Calculations on cubic TiN [Fm3̄m, cubic] (under uniaxial compression along [100], all other stress components relaxed) with r²SCAN yield a bond distance r_Ti–N (bond stretched most by the load, compressive strain 0%) of 2.116 angstrom, a bond distance r_Ti–N (bond stretched most by the load, compressive strain 0.8%) of 2.119 angstrom, a bond distance r_Ti–N (bond stretched most by the load, compressive strain 2%) of 2.123 angstrom, a bond distance r_Ti–N (bond stretched most by the load, compressive strain 4%) of 2.132 angstrom, a bond distance r_Ti–N (bond stretched most by the load, compressive strain 6%) of 2.143 angstrom and a bond distance r_Ti–N (bond stretched most by the load, compressive strain 8%) of 2.151 angstrom.